DFT results

tetragonal AlMnSi [P4/nmm, no. 129] was studied in HSE06 (remark: doubtful: it includes the strain energy of another functional's geometry), where its ΔE_f equals -0.01 eV/atom.

Within vdW-DF-cx, Hg2Zn2S3Se [Cm] is found to have a ΔE_f of -0.54 eV/atom.

monoclinic Ni3CuCa4Si8 [C2/m, no. 12] was studied in r2SCAN, where its ΔE_f equals -0.52 eV/atom.

ZrSnS4 [Pmn21] was studied in rev-vdW-DF2, where its ΔE_f equals -1.04 eV/atom.

Within PBEsol, rhombohedral Mg2BaP2O8 [R-3, no. 148] is found to have a ΔE_f of -2.79 eV/atom.

trigonal CoMn [P-3m1, no. 164] was studied in PET-OMat-S (machine-learned potential), where its ΔE_f equals 0.02 eV/atom.

triclinic Zr2HfSe4 [P1, no. 1] was studied in PET-MAD-S 1.6 (machine-learned potential), where its ΔE_f equals -1.49 eV/atom.

Within PBEsol+D3, tetragonal GaTlSe2 [I4/mcm, no. 140] is found to have a ΔE_f of -0.60 eV/atom.